First-principles data

| crystal | symmetry | theory | result |
|---|---|---|---|
| Ta4CoAs | I422 | DFT-r2SCAN | maximum ρλ over the transport axes 56.4 ×10⁻¹⁶ Ω m² |
| Sc6NiP2 | P-62m | DFT-r2SCAN | maximum ρλ over the transport axes 56.2 ×10⁻¹⁶ Ω m²; spin polarization of the current 45 % |